Computed values

2H-WS2 [P63/mmc], vacancy of W next to a vacancy of W, 2H polytype, at the measured lattice, charge 0 | r2SCAN meta-GGA (remark: such values missed their lab check, which had only other elements) | initial-state S 2p binding-energy shift from the perfect crystal (one atom 3.4 Å from the defect's centre) -1.02 eV | initial-state S 2p binding-energy shift from the perfect crystal (one atom 3.5 Å from the defect's centre) -0.24 eV | initial-state S 2p binding-energy shift from the perfect crystal (one atom 3.6 Å from the defect's centre) -0.56 eV | initial-state W 4f binding-energy shift from the perfect crystal (one atom 3.7 Å from the defect's centre) 0.36 eV | initial-state S 2p binding-energy shift from the perfect crystal (one atom 3.7 Å from the defect's centre) -1.08 eV | initial-state S 2p binding-energy shift from the perfect crystal (one atom 3.9 Å from the defect's centre) 0.29 eV
2H-MoS2 [P63/mmc], vacancy of S, 2H polytype, at the measured lattice, charge 0 | r2SCAN meta-GGA (remark: such values missed their lab check, which had only other elements) | initial-state S 2p binding-energy shift from the perfect crystal (mean over 6 atoms 4.4 Å from the defect's centre) 0.08 eV